Calculated properties

Calculations on TaVCN (Pmm2) (+1.5% uniaxial strain along [100]) with PBE+rVV10L yield an electronic DOS in a window of about ±0.2 eV centered on the Fermi energy of 0.675 states/eV per atom.